r²SCAN gives orthorhombic GdCo2AsN(112) surface in Cmcm, #63 (remark: on the first side of (112), with the saddle 0.02 eV below the gas) a ΔE‡_diss from NH3(g) (r²SCAN) of 0.00 eV.
r²SCAN predicts that orthorhombic K2Ba9Sn3O4(010) surface in Cmmm, #65 (remark: on (010), with the saddle 0.57 eV below the gas) has a ΔE‡_diss from NH3(g) (r²SCAN) of 0.00 eV.
r²SCAN predicts that the (31-2) surface of Lu5GaTe4 in C2/m (remark: on (31−2), with the saddle 0.22 eV below the gas) has a ΔE‡_diss from NH3(g) (r²SCAN) of 0.00 eV.
r²SCAN predicts that monoclinic Y4SiTe3(121) surface in P2/c, #13 (remark: on (121), with the saddle 0.05 eV below the gas) has a ΔE‡_diss from NH3(g) (r²SCAN) of 0.00 eV.
r²SCAN predicts that tetragonal Sr5ZnSn2N2(001) surface in P4/mmm, #123 (remark: on the Sr2N side of (001), with the saddle 0.54 eV below the gas) has a ΔE‡_diss from NH3(g) (r²SCAN) of 0.00 eV.
r²SCAN gives Heusler Co2TiSn(110) surface in Fm-3m, #225 (remark: on (110), with the saddle 0.37 eV below the gas) a ΔE‡_diss from NH3(g) (r²SCAN) of 0.00 eV.
r²SCAN gives the (111) surface of CaLaCoCuGe2N2 in Pmm2 (remark: on the second side of (111), with the saddle 0.14 eV below the gas) a ΔE‡_diss from NH3(g) (r²SCAN) of 0.00 eV.
r²SCAN predicts that Heusler Co2ZrSn(110) surface in Fm-3m, #225 (remark: on (110), with the saddle 0.42 eV below the gas) has a ΔE‡_diss from NH3(g) (r²SCAN) of 0.00 eV.
r²SCAN predicts that tetragonal TiMnFe2Ni4Sb4(110) surface in P-42m, #111 (remark: on the Ni side of (110), with the saddle 0.41 eV below the gas) has a ΔE‡_diss from NH3(g) (r²SCAN) of 0.00 eV.
r²SCAN gives the (001) surface of Ti4TaC5 in I4/m (remark: on (001), N next to Ta, H to C and Ta) a ΔE‡_diss from NH3(g) (r²SCAN) of 0.22 eV, an Ea(NH3* dissociation, r2SCAN) of 1.11 eV and a transition-state energy ETS for dissociative adsorption of NH3 (r²SCAN) of 0.22 eV.
r²SCAN predicts that orthorhombic CaSn(010) surface in Cmcm, #63 (remark: on (010), nearest to Ca and Sn) has a ΔE‡_diss from NH3(g) (r²SCAN) of 0.55 eV, an Ea(NH3* dissociation, r2SCAN) of 1.33 eV and a transition-state energy ETS for dissociative adsorption of NH3 (r²SCAN) of 0.55 eV.
r²SCAN gives monoclinic Ca2VN3(010) surface in C2/c, #15 (remark: on (010), with the saddle 0.60 eV below the gas) a ΔE‡_diss from NH3(g) (r²SCAN) of 0.00 eV.